DFT results

compound & space group & case & method & maximum first-shell Ca–neighbour separation r$_{max}$ [Å] & mean lateral strain ε$_{lat}$ [%] \\
\hline
BaCa$_{3}$Zn$_{4}$Ge$_{4}$ & C2/m & -2.4% uniaxial strain parallel to [001] & r²SCAN & 3.417 & 0.570 \\